Q: What does transition-state theory on rev-vdW-DF2//r2SCAN+rVV10 give for the reaction AlEt3 → C6H14Al* + H* (by C-H scission; AlEt3 = triethylaluminium) on clean (110) facet of W (1.13 nm² cell, gas at 10 Pa) (remark: this method missed its lab check on sticking probabilities; a lower path may exist; a lower, reacted state exists; with estimated vibrations)?
A: The k$_{B}$ T² d ln k/dT for the reaction from the adsorbed state at 250 °C is 0.30 eV, the decadic logarithm of the rate coefficient in s⁻¹ for reaction out of the adsorbed state at 250 °C is 9.8, the log10 of the backward rate constant (s⁻¹) at 250 °C is 3.8 and the log10 of the reaction probability per surface collision at 250 °C is 0.0.

Q: What does transition-state theory on HSE06-D3(BJ)//r2SCAN+rVV10 give for the reaction MoCl4* + H2 → MoHCl3* + HCl on β-Si3N4(0001) with 6.0 OH and 6.0 NH per nm², carrying the product of O-H* + MoCl5 → O-MoCl4* + HCl (1.50 nm² cell, gas at 10 Pa) (remark: not checked against measurements; the precursor's own reaction is doubtful; the slab has a lower form)?
A: The k$_{B}$ T² d ln k/dT for the reaction from the adsorbed state at 250 °C is 0.91 eV, the decadic logarithm of the rate coefficient in s⁻¹ for reaction out of the adsorbed state at 250 °C is -0.2, the log10 of the backward rate constant (s⁻¹) at 250 °C is 7.4, the Arrhenius-form activation energy for release of the gaseous product from the surface at 250 °C is 0.29 eV, the 250 °C desorption rate constant of the gaseous product, as log10(k/s⁻¹) is 12.2 and the log10 of the reaction probability per surface collision at 250 °C is -12.2.

Q: What does transition-state theory on r2SCAN+rVV10 give for the reaction O-H* + Ru(tmm)(CO)3 → O-Ru(CO)3(tmm·H)* (Ru(tmm)(CO)3 = tricarbonyl(trimethylenemethane)ruthenium) on SiOCH, modeled as methylated amorphous SiO$_{2}$ with 2.8 Si-CH$_{3}$ and 1.4 OH per nm² (1.45 nm² cell, gas at 10 Pa) (remark: this method missed its lab check on sticking probabilities; one patch of a glass that a learned potential made; the saddle may be that of another motion; the slab may have a lower form)?
A: The k$_{B}$ T² d ln k/dT for the reaction from the adsorbed state at 250 °C is 1.05 eV, the log10 of the frequency factor for reaction of the adsorbed molecule in s⁻¹ at 250 °C is 13.0, the decadic logarithm of the rate coefficient in s⁻¹ for reaction out of the adsorbed state at 250 °C is 2.9, the log10 of the backward rate constant (s⁻¹) at 250 °C is 1.4 and the log10 of the one-way (forward) rate per site in s⁻¹ at 250 °C, with no reverse reaction is -5.6.

Task: estimate the transition-state theory on rev-vdW-DF2//r2SCAN+rVV10 result for the reaction Ru(EtCp)2 → C14H17Ru* + H* (by C-H scission; Ru(EtCp)2 = bis(ethylcyclopentadienyl)ruthenium) at a full inhibitor layer of HCOOH (bound by HCOOH → CHO2* + ½ H2; 7.6 per nm²), less one molecule per cell, on bare Ru(0001) (1.57 nm² cell, gas at 10 Pa) (remark: not checked against measurements; an unconfirmed saddle; with estimated vibrations).
Answer: k$_{B}$ T² d ln k/dT for the reaction from the adsorbed state at 250 °C 1.21 eV, decadic logarithm of the rate coefficient in s⁻¹ for reaction out of the adsorbed state at 250 °C 1.1, log10 of the backward rate constant (s⁻¹) at 250 °C 12.7 and log10 of the reaction probability per surface collision at 250 °C -11.2

Task: estimate the transition-state theory on r2SCAN+rVV10 result for the reaction O-H* + Ru(C6H6)(chd) → O-Ru(C6H6)(chd·H)* (Ru(C6H6)(chd) = (benzene)(1,3-cyclohexadiene)ruthenium) on amorphous HfO$_{2}$ surface with an OH density of 6.7 nm⁻² (1.19 nm² cell, gas at 10 Pa) (remark: this method missed its lab check on sticking probabilities; a lower path may exist; one patch of a glass that a learned potential made).
Answer: k$_{B}$ T² d ln k/dT for the reaction from the adsorbed state at 250 °C 1.15 eV, log10 of the frequency factor for reaction of the adsorbed molecule in s⁻¹ at 250 °C 11.5, decadic logarithm of the rate coefficient in s⁻¹ for reaction out of the adsorbed state at 250 °C 0.4, log10 of the backward rate constant (s⁻¹) at 250 °C 6.8 and log10 of the one-way (forward) rate per site in s⁻¹ at 250 °C, with no reverse reaction -2.3

Task: estimate the transition-state theory on r2SCAN+rVV10 result for the reaction [C4H9S]* + Ru(tmm)(CO)3 → [C4H9S]Ru(tmm)(CO)2* + CO (Ru(tmm)(CO)3 = tricarbonyl(trimethylenemethane)ruthenium) at a full inhibitor layer of butanethiol (bound by BuSH → C4H9S* + ½ H2; 5.6 per nm²) on clean TiN(100) (1.78 nm² cell, gas at 10 Pa) (remark: not checked against measurements; from a constrained structure, not a true saddle; its electronic state is in doubt; the reference layer relaxed to a lower form; with estimated vibrations).
Answer: k$_{B}$ T² d ln k/dT for the reaction from the adsorbed state at 250 °C 4.99 eV, log10 of the frequency factor for reaction of the adsorbed molecule in s⁻¹ at 250 °C 11.3 and decadic logarithm of the rate coefficient in s⁻¹ for reaction out of the adsorbed state at 250 °C -36.8

Q: What does transition-state theory on rev-vdW-DF2//r2SCAN+rVV10 give for the reaction MoO2(acac)2 → MoO(acac)2* + O* (MoO2(acac)2 = bis(acetylacetonato)dioxomolybdenum) at a full inhibitor layer of acetic acid (bound by AcOH → C2H3O* + O* + ½ H2; 3.9 per nm²) on bare Mo(110) (1.54 nm² cell, gas at 10 Pa) (remark: not checked against measurements; with estimated vibrations)?
A: The k$_{B}$ T² d ln k/dT for the reaction from the adsorbed state at 250 °C is 0.55 eV, the decadic logarithm of the rate coefficient in s⁻¹ for reaction out of the adsorbed state at 250 °C is 7.8 and the log10 of the one-way (forward) rate per site in s⁻¹ at 250 °C, with no reverse reaction is 4.1.